Simulation summary

## the reaction Co(acac)2(g) + 16 N2O(g) → Co(s) + 10 CO2(g) + 7 H2(g) + 16 N2(g), acac: acetylacetonate
rev-vdW-DF2 results
remark: this method missed its lab check, putting depositions too far uphill
ΔE_rxn (electronic): -34.78 eV
ΔG_rxn (200 °C, each gas at 1 bar): -47.34 eV
ΔG_rxn (300 °C, each gas at 1 bar): -49.52 eV
ΔG_rxn (400 °C, each gas at 1 bar): -51.75 eV

## amorphous indium gallium oxide with an atomic In:Ga ratio of 2:1, O atom (bonded to 2 In and 2 Ga at 1.95 to 2.37 Å), melt-quench model no. 4, without defects
LAK on r2SCAN geometries results
remark: such values missed their lab check; a learned potential made the glass
nuclear quadrupole coupling constant C_Q of ¹⁷O: -2.13 MHz

## interfacial Ru at coincident W(001)/TiN(001), interfacial solute density of one atom per 0.80 nm², 8:9 surface cells in coincidence at 45°, TiN side strained by -0.2% and -0.2%
DFT (r2SCAN) results
remark: this method missed its lab check; an idealized interface, with no sites tried inside the TiN
effect of solute on work of separation, per solute atom, Rice-Wang (positive = cohesion-enhancing, negative = embrittling), W-side fracture surface carrying the solute: -0.12 eV
change in ideal work of separation per area, solute remaining on the W surface: -0.02 J m⁻²

## reaction HCOOH* → HCO* + OH* on Rh(211) precovered with 1.7 (MeCp) per nm², surface cell area 1.78 nm²
harmonic transition-state theory on rev-vdW-DF2 results
remark: this method missed its lab check on clean surfaces' barriers; the layer rearranges into a lower form than its reference; the layer has a lower arrangement that the search missed
log10 of the reverse rate coefficient in s⁻¹ per surface site at 300 °C, for unit coverages of the reacting species: 3.2

## amorphous In-Ga-Zn oxide (In:Ga:Zn = 1:2:1), Zn atom (bonded to 4 O at 1.93 to 2.11 Å), defect-free, quenched sample 7
LAK on r2SCAN geometries results
remark: such values missed their lab check; a learned potential made the glass
zinc-67 quadrupolar coupling C_Q: 21.9 MHz

## gaseous ScEt3, name: triethylscandium
G0W0@ωB97X-D3(BJ)//ωB97X-D3(BJ) results
remark: not checked against measurements
binding energy of occupied level 7 counted down from the HOMO, degenerate levels counted once: 15.1 eV
binding energy of occupied level 8 counted down from the HOMO, degenerate levels counted once: 15.4 eV
binding energy of occupied level 9 counted down from the HOMO, degenerate levels counted once: 19.5 eV
binding energy of occupied level 10 counted down from the HOMO, degenerate levels counted once: 23.8 eV
binding energy of occupied level 11 counted down from the HOMO, degenerate levels counted once: 37.3 eV

## a-GeSe, reaction Ge-Se + HCl → Ge-Cl + H-Se of one molecule with one Ge-Se bond, at the saddle point for breaking one 2.55 Å bond between the attacked Ge (bonded to 2 Se) and the leaving Se (bonded to 2 Ge, bond angle 107°), selected for its low transition state
r2SCAN+rVV10 results
remark: a learned potential made the glass; the attacked bond doesn't fully break
imaginary wavenumber ν̃‡ with the spectator glass atoms fixed: 150 1/cm
distance of the departing selenium atom from the attacked germanium atom: 2.77 Å
separation between the Ge under attack and the incoming molecule's Cl: 2.70 Å
d(Cl_molecule–H_transferred): 1.63 Å
distance d(Se–H) between the leaving and transferred atoms: 1.66 Å

## Ga–O bond cleavage in the gallium silicate cluster model Ga(OH)2(H2O)–OSi(OH)3 by aqueous H2O2 with the reagent's O–O bond left intact, 3 extra explicit H2O, [etchant] = 1 M, incoming ligand coordinates to the metal first
LC-ωPBE-D3(BJ)/SMD//B3LYP-D4 results
remark: this method missed its lab check; includes the metal's uptake of water; the metal may hold too few waters; forms with a further bridge, which can be much lower, were left out
G_rel of the reactant complex (RC) at 25 °C, with the infinitely separated reactants set to zero: -7.0 kJ mol⁻¹
ΔG‡(TS1) vs. separated reactants (Ga–O formation, 25 °C): 15.0 kJ mol⁻¹
Gibbs free energy of the first intermediate (bond intact, new non-water ligand on the metal) relative to the separated reactants at 25 °C: 7.6 kJ mol⁻¹
Gibbs free energy of TS2 (2 H transfers) relative to the separated reactants at 25 °C: 16.2 kJ mol⁻¹
free energy of intermediate 2, with the bond unbroken and a new non-aqua ligand on the metal centre, relative to the isolated reactants at 25 °C: 0.3 kJ mol⁻¹
ΔG(TS3, 2 H transfers) vs. separated reactants at 25 °C: 30.5 kJ mol⁻¹

## bare (110)-oriented tungsten surface, surface W atom (bonded to 10 W, and to Cl of the adsorbate; level with the adsorbate-free surface's top heavy atom; one of 7 alike) beside reacted NbCl5 (split into Cl2Nb (on W) and 3 × Cl (on W)), 0.88 nm⁻² coverage
PBEsol ΔSCF on r2SCAN+rVV10 geometries results
remark: its lab check passed, but had no case like this; other products may be lower
W 4f7/2 core-level binding energy (CLBE, Fermi-level reference, aligned to one measured peak): 31.28 eV
W 4f7/2 core-level shift with respect to the substrate line: -0.11 eV

## amorphous indium gallium oxide with an atomic In:Ga ratio of 1:1, O atom (bonded to 3 In and 1 Ga; 2.77 Å from the defect) at an O vacancy with one H 3.0 Å away (charge +1; as H on metal; the missing O was bonded to 2 In and 2 Ga; the metals nearest to the vacant site are In at 2.2 Å, Ga at 2.4 Å, Ga at 2.4 Å, In at 2.8 Å and Ga at 3.4 Å)
DFT (r2SCAN) results
remark: such values missed their lab check; a learned potential made the glass
nuclear quadrupole coupling constant C_Q of ¹⁷O: 2.42 MHz
electric-field-gradient (EFG) asymmetry η: 0.71

## the gas-phase protolysis WO(CH3O)2Cl2 + CH3OH → WO(CH3O)3Cl + HCl
transition-state theory with Eckart tunneling on PW6B95-D3(BJ)//ωB97X-D3(BJ) results
remark: the same calculation in ωB97M-V missed its lab check on rates; overstated, as the saddle lies below the reactants
log₁₀ of the rate coefficient in cm³ molecule⁻¹ s⁻¹ at 100 °C in the high-pressure limit: -14.3
log₁₀ of the rate coefficient in cm³ molecule⁻¹ s⁻¹ at 200 °C in the high-pressure limit: -14.3
log₁₀ of the rate coefficient in cm³ molecule⁻¹ s⁻¹ at 300 °C in the high-pressure limit: -14.3
log₁₀ of the rate coefficient in cm³ molecule⁻¹ s⁻¹ at 400 °C in the high-pressure limit: -14.3

## ordered AlSb0.75As0.25 (space group P-43m, No. 215), Y-on-Al substitution, atomically ordered alloy
DD-RSH-CAM results
only thermodynamically stable charge state: 0.00 e

## amorphous In-Ga-Zn oxide (In:Ga:Zn = 3:2:1), O atom (bonded to 1 In, 1 Ga and 1 Zn; 2.87 Å from the defect) at interstitial H (charge -1; as H on metal; nearest metals Zn at 1.7 Å, In at 1.8 Å, In at 2.6 Å, In at 3.3 Å and Ga at 3.7 Å)
LAK on r2SCAN geometries results
remark: such values missed their lab check; a learned potential made the glass; usually not the lowest form at this charge
nuclear quadrupole coupling constant C_Q of ¹⁷O: 4.73 MHz

## saddle point for the gas-phase BCl3 + CH3SH → BCl2SCH3 + HCl protonolysis reaction, on the singlet surface
ωB97X-D3(BJ) results
d(H–Cl) of the forming bond: 1.53 Å
Mayer bond order (MBO) of the H–Cl bond being formed: 0.49

## gaseous AlEtCl2, name: dichloro(ethyl)aluminium
binary-encounter-Bethe (BEB) theory on G0W0 levels//ωB97X-D3(BJ) results
remark: not checked against measurements
electron energy E_max at peak ionization cross section: 68 eV

## a 4-atom Sn cluster on bare ZrN(100), lowest form found, unreacted with the surface
DFT-PBEsol results
remark: the same calculation in r2SCAN+rVV10 missed its lab check; the program warned about an electronic state
cohesive energy per atom of the adsorbed cluster, including its bonding to the surface, vs. free atoms (positive = bound): 3.69 eV

## a-Si3N4 terminated by F (4.3 nm⁻²) and NH (4.3 nm⁻²), O atom (in O2; bonded to O, and to Si of the surface) of reacted O3 (split into O (on N) and O2 (on Si)), 0.86 nm⁻² coverage
HSE06 ΔSCF on r2SCAN+rVV10 geometries results
remark: not checked against measurements; one small patch, and a learned potential made the glass; the surface is metastable, as it has a lower form; other products may be lower
O 1s core-electron binding energy shift (ΔCEBE) relative to O bound to O in an isolated O3 molecule: -3.88 eV

## otherwise H-covered Si(110), reaction SnH3* + H* → SnH2* + H2(g) (elimination from an adsorbed fragment; the group's H leaves with the other site's H) at two bonded surface atoms (Ge-SnH3 and Ge-H), 1.25 nm² cell
HSE06-D3(BJ)//r2SCAN+rVV10 results
remark: its k-points omit Γ, so the gap may be too wide; the path's product lies well above the lowest
calculated thin-slab band gap including surface states after the reaction and removal of any gaseous product: 1.55 eV
E_HOMO − E_vac of the slab after the reaction step with any gaseous product removed: -5.04 eV
E_LUMO − E_vac of the slab after reaction, with any gaseous byproduct removed: -3.49 eV

## (101) surface of α-cristobalite SiO2 with 4.9 Q³ silanols per nm², reaction O-Sn(NMe2)3* + H2O2 → O-Sn(NMe2)2(OOH)* + HNMe2 (co-reactant's ligand exchange; following O-H* + Sn(NMe2)4 → O-Sn(NMe2)3* + HNMe2; the grafted Sn is bonded to one O of the surface), 1.63 nm² supercell
r2SCAN+rVV10 results
TS bond length of the new Sn-O bond: 2.33 Å
TS bond length of the new H-O bond: 1.48 Å
TS bond length of the new H-N bond: 1.32 Å
transition-state O-H bond length, shorter of the two bonds broken: 1.04 Å
transition-state O-H bond length, longer of the two bonds broken: 1.17 Å
saddle-point distance R(Sn···N) of the bond broken in the reaction: 2.12 Å

## the reaction SiHCl3* → SiCl3* + H* on Si-terminated NiSi2(111) precovered with 7.8 CO per nm², 1.15 nm² cell
RPBE//rev-vdW-DF2 results
remark: the layer has a lower arrangement that the search missed; counts from the reactant's rearranged layer; the top may be too high, as its layer is in a higher form than the reactant's; the layer is metastable; only an estimate, as no saddle converged
transition-state energy relative to the gas-phase reactant: 1.24 eV

## Au(100) surface carrying 5.9 adsorbed fluorine atoms per nm², with no termination before adsorption, 1.34 nm² surface cell
r2SCAN+rVV10 results
mean QTAIM (Bader) atomic charge in the starting surface, surface Au subsequently bonded to 1 added F: -0.05 e
mean net atomic charge (Bader) after modification, surface Au with 1 added F neighbors: 0.25 e
mean d(Au–Au) of intact back bonds, pre-modification, surface Au receiving 1 added F: 2.891 Å
post-modification average Au–Au back-bond distance (unbroken bonds) at surface Au sites with 1 added F: 2.892 Å

## SiF3CH3 adsorbed on the Si-terminated HfSi(210) surface (b < c < a)
rev-vdW-DF2 results
remark: this method missed its lab check on binding energies
adsorption free energy in the harmonic approximation at 200 °C and 10 Pa: 0.62 eV
adsorption free energy in the harmonic approximation at 300 °C and 10 Pa: 0.86 eV
adsorption free energy in the harmonic approximation at 400 °C and 10 Pa: 1.09 eV

## zircon-type HfSiO4, vanadium-on-Hf substitution, charge -1, spin 1, about Cs symmetry, nucleus: O with 1 Si at 1.62 Å, 1 V at 2.16 Å and 1 Hf at 2.21 Å, 2.16 Å from the atom with the most spin
hybrid DFT (HSE06) results
Fermi contact hyperfine coupling a_iso of ¹⁷O: 1.24 MHz
anisotropic ¹⁷O hyperfine coupling constant b (A∥ = a + 2b): 0.53 MHz
¹⁷O quadrupole coupling constant: 3.21 MHz
EFG asymmetry (Vxx − Vyy)/Vzz: 0.85
spin-up minus spin-down electron count in the atom's Voronoi cell: 0.017 electrons
PAW-sphere p spin population of the atom: 0.002 electrons

## reaction in water of the HF2⁻ anion with the silicon nitride model compound SiF3-NHSiH3 to break the Si–N bond, microsolvated by 2 extra waters, 1 mol/L etchant, associative route
DLPNO-CCSD(T)/CBS//B3LYP-D4 plus ωB97M-V/SMD solvation results
remark: this method missed its lab check
G_rel of the reactant complex (RC) at 25 °C, with the infinitely separated reactants set to zero: 23.3 kJ mol⁻¹
Gibbs free energy difference ΔG at 25 °C of transition state 1 (Si-F formation accompanied by H transfer) with respect to the sum of the isolated reactants: 24.7 kJ mol⁻¹
ΔG of the first intermediate (adduct) vs. separated reactants at 25 °C: -18.6 kJ mol⁻¹
Gibbs free energy of the second intermediate (adduct) relative to the separated reactants at 25 °C: 2.8 kJ mol⁻¹
ΔG(separated reactants → adduct IM3) at 25 °C: -49.1 kJ mol⁻¹
relative Gibbs energy of TS4 (Si-N bond breaking, 25 °C, separated reactants set to zero): -23.4 kJ mol⁻¹

## bare Al(111) facet, reaction WCl4* → WCl3* + Cl* (further dissociation; following WCl5 → WCl4* + Cl*; the grafted W is bonded to four Al of the surface), 1.10 nm² surface cell
r2SCAN+rVV10 results
remark: not checked against measurements; a lower path may exist; the saddle may be that of another motion
Ea: 0.62 eV
reverse barrier: 0.02 eV

## argutite (GeO2), Rh-on-Ge substitution, spin-polarized, total moment 1 μB at charge state 0 and 0 μB at charge state -1
DD-r2SCAN results
configuration-coordinate difference ΔQ between the q = 0 and q = -1 equilibrium geometries: 0.82 amu^½ Å
largest atomic displacement between the 0 and -1 charge states: 0.06 Å

## hydroxylated m-HfO2(001) slab carrying 7.6 bridging OH groups per square nanometre, reaction O-AlEt2* + H2O → O-AlEt(OH)* + C2H6 (co-reactant's ligand exchange; following O-H* + AlEt3 → O-AlEt2* + C2H6; the grafted Al is bonded to two O of the surface), 1.06 nm² supercell
HSE06-D3(BJ)//r2SCAN+rVV10 results
remark: r2SCAN+rVV10 missed its lab check on barriers; the barrier may be largely the molecule's release from another site
reaction barrier with respect to the adsorbed initial state: 0.76 eV
ETS relative to the separated reactants: -0.16 eV
ΔE‡_rev (adsorbed products → TS): 2.35 eV

## thermally activated (plasma-free) ALD of Mo5Si3 on Mo5Si3(110) with Si termination, half-cycles in the order MoOCl4, SiH3Cl, doses: 10 Pa for 2 s then 100 Pa for 10 s, with 5 s purges
a mean-field microkinetic model on r2SCAN+rVV10//rev-vdW-DF2 (worse than guessing on published processes) results
remark: this model missed its lab check; saturation is unsure, as dense layers rebuild the surface; no growth of Mo5Si3, with solid SiO2 favoured; that may be false, as this functional puts deposition too far uphill
net growth per cycle (GPC) of Mo at 100 °C: 0.00 atoms/nm²
net growth per cycle (GPC) of Si at 100 °C: 0.00 atoms/nm²
net growth per cycle (GPC) of Mo at 200 °C: 0.00 atoms/nm²
net growth per cycle (GPC) of Si at 200 °C: 0.00 atoms/nm²
net growth per cycle (GPC) of Mo at 300 °C: 0.00 atoms/nm²
net growth per cycle (GPC) of Si at 300 °C: 0.00 atoms/nm²

## wurtzite GaN, Ru interstitial defect, charge +1, spin 1/2, about Cs symmetry, nucleus: Ga with 4 N at 1.90 to 1.94 Å, 4.2 Å from the atom with the most spin
PBEsol on HSE06 geometries results
remark: this charge is never the stable one
⁶⁹Ga quadrupole coupling constant: 2.85 MHz
spin-up minus spin-down electron count in the atom's Voronoi cell: 0.028 electrons

## cubic ZnS (F-43m) containing 1.6×10²¹ cm⁻³ substitutional Cl on S sites (6.25% site fraction), periodic dopants in charge state q = 0, undoped lattice parameters from r2SCAN, w/o SOC
DFT (r2SCAN) results
remark: the same calculation in HSE06 missed its lab check; the sampled k-points may miss some valleys
εF − εv: 3.799 eV
upward shift of the absorption onset energy: 1.240 eV
optical m* for n-type carriers: 0.498 m_e
unscreened free-carrier plasma energy: 2.10 eV

## Ge(100)-(2×1) with two H atoms per dimer, one at each end, O atom (in HO3Ru; bonded to H and Ru, and to Ge of the surface) of reacted RuO4 (split into GeHO3Ru (with GeH from the slab, on Ge) and O (on Ge)), 0.78 nm⁻² coverage
HSE06 ΔSCF on r2SCAN+rVV10 geometries results
remark: not checked against measurements; other products may be lower; less sure, as electrons probably drifted into a level that the hole pulls down
O 1s binding energy minus that of O bonded to Ru in gaseous RuO4: -3.44 eV

## vacant O site near the interface of the HfO2/SiO2 stack on the (110) face of Si, Si-coordinated site (CN = 2) in a-SiO2, d = 1.9 Å from interface 1, upper Si(110) face in contact with SiO2
HISS results
remark: one site in one model; the defect moves or rebonds away from this site; not converged with the cell's size; the same calculation in HSE06 missed its lab check
thermodynamic charge-state transition energy (+2/0) from the top of the silicon valence band: 0.02 eV